crystal, symmetry, method, remark, result
orthorhombic CuAlTeS, No. 24, DFT-r2SCAN, signs depend on the cell's orientation, d14 coefficient -0.9 pC/N; d25 coefficient -0.5 pC/N; d36 coefficient -0.8 pC/N
tetragonal Zn2SnTe4, No. 111, HSE06 with spin–orbit coupling, -, intrinsic electron or hole concentration at 300 K 6.2e+16 per cm³; intrinsic electron or hole concentration at 600 K 1.7e+18 per cm³; intrinsic electron or hole concentration at 900 K 7.8e+18 per cm³